Computed values

trigonal Y₃Ir₂ (P-3m1) / r2SCAN / colour CIELAB (L*): 76 / colour CIELAB (a*): -2 / colour CIELAB (b*): 2 / colour CIELAB (C*): 3
hexagonal Hf₄InC₂Bi (P-6m2) / r2SCAN / mean Bader basin volume (Hf): 14.1 Å³ / mean Bader basin volume (In): 28.3 Å³ / mean Bader basin volume (C): 14.6 Å³ / mean Bader basin volume (Bi): 28.7 Å³
La2ScNiIr2Sn3 (Amm2) / r2SCAN / shear modulus: 38.7 GPa / Young's modulus: 103 GPa / Poisson ratio: 0.33 / density: 9.63 g/cm³ / hydrostatic bulk modulus: 104 GPa / universal anisotropy index: 1.7
monoclinic Cs₂Th(NO₃)₆ (P2₁/c) / r2SCAN / calculated least direct gap: 4.31 eV / calculated band gap with spin-orbit coupling: 4.30 eV
monoclinic Ba₂Bi₂CuMgF₁₄ (C2/c) / r2SCAN+U / energy above hull: 64 meV/atom / density: 5.75 g/cm³ / formation energy with spin-orbit coupling: -3.075 eV/atom
Rb2PuO5 (P4/mmm) / r2SCAN / plasma frequency: 1.06 eV / rms Fermi velocity: 1.46 ×10⁵ m/s / resistivity times mean free path: 67.2 ×10⁻¹⁶ Ω m² / lowest plasma frequency: 0.53 eV / highest plasma frequency: 1.67 eV / resistivity times mean free path along best axis: 28.7 ×10⁻¹⁶ Ω m²
trigonal Rb₃NaCu₂F₉ (P-3m1) / r2SCAN / hole mass (in the ab plane): 17 m_e
C8H8BrNO (P-1) / r2SCAN+rVV10 / mean electron effective mass: 9.60 m_e
tetragonal CuAg₂Zn₅ (I4/mmm) / r2SCAN / colour CIELAB (L*): 85 / colour CIELAB (a*): 3 / colour CIELAB (b*): 1 / colour CIELAB (C*): 3
monoclinic ZnGa₂Te₂Se₂ (C2) / r2SCAN+rVV10 / elastic constant (C11): 94.9 GPa / elastic constant (C12): 32.6 GPa / elastic constant (C13): 12.0 GPa / elastic constant (C22): 61.3 GPa / elastic constant (C23): 32.0 GPa / elastic constant (C33): 70.8 GPa
orthorhombic Hf₆Co₂Pt (Immm) / r2SCAN / formation energy: -0.41 eV/atom
tetragonal Pt₆ZnAl (P4/mmm) / r2SCAN / resistivity times mean free path along worst axis: 8.90 ×10⁻¹⁶ Ω m²
Mg3Ag4Zn2In2 (P-3m1) / r2SCAN / resistivity times mean free path along worst axis: 17.1 ×10⁻¹⁶ Ω m²
orthorhombic Cs₂RbCdF₅ (Immm) / r2SCAN / calculated band gap: 4.98 eV
monoclinic MgAs₂ (P2₁/c) / r2SCAN+rVV10 / mean Bader charge (Mg): 1.58 e / mean Bader charge (As): -0.79 e
hexagonal LaAl₃Si₂ (P6/mmm) / r2SCAN / formation energy: -0.26 eV/atom